strontium hafnate (space group Imma, no. 74), +1% strain along [100], no Poisson relaxation | GLLB-SC | calculated band gap E_g: 7.13 eV; vs observed: unstrained SrHfO3 (cubic perovskite, Pm-3m): band gap = 6.1 eV
Sc2AlGaO6 (space group R3, no. 146) | GW (G0W0@PBE) | calculated band gap E_g: 6.30 eV
YAlO3 (space group I4/mcm) | HSE06@PBE | calculated band gap E_g: 5.50 eV
ordered Sn0.125Ge0.125Si0.75 (space group R3m, no. 160) | HSE06 hybrid DFT | calculated band gap E_g: 0.84 eV